Computed values

Compound; Symmetry; Theory; Result; measured
Fe2Ba3O5Te; P4/mmm; DFT (r2SCAN); "crystallographic density Dx 6.17 g/cm^3; energy relative to the most stable decomposition products 15 meV atom⁻¹; cohesive energy Ec 5.17 eV/atom"; -
Rb2LiVCl6; R-3m; DFT (r2SCAN); "crystallographic density Dx 2.93 g/cm^3; energy relative to the most stable decomposition products -8 meV atom⁻¹; cohesive energy Ec 3.58 eV/atom"; -
Nb3NiS6; P6322; DFT (r2SCAN); "crystallographic density Dx 5.04 g/cm^3; energy relative to the most stable decomposition products -17 meV atom⁻¹; cohesive energy Ec 5.36 eV/atom; density of states at the Fermi level 0.30 per eV per atom"; density = 5.15 g/cm³ (X-ray)
RbFeO2; Pna21; r2SCAN+U+rVV10; crystallographic density Dx 4.27 g/cm^3; -
Ni2Sc; Fd-3m; DFT (PBE); "crystallographic density Dx 6.52 g/cm^3; energy relative to the most stable decomposition products -65 meV atom⁻¹; cohesive energy Ec 5.07 eV/atom; density of states at the Fermi level 0.70 per eV per atom"; -
SnRbIBr2; P4/mbm; r2SCAN+rVV10; "crystallographic density Dx 4.22 g/cm^3; energy relative to the most stable decomposition products 34 meV atom⁻¹; cohesive energy Ec 2.94 eV/atom"; -
Cu3Os2Ti3; P4/mmm; DFT (PBE); "crystallographic density Dx 10.54 g/cm^3; energy relative to the most stable decomposition products 40 meV atom⁻¹; cohesive energy Ec 5.77 eV/atom; density of states at the Fermi level 0.59 per eV per atom"; -
Ti2NaKO5; Cmme; DFT (r2SCAN); "crystallographic density Dx 3.05 g/cm^3; energy relative to the most stable decomposition products 72 meV atom⁻¹; cohesive energy Ec 5.68 eV/atom"; -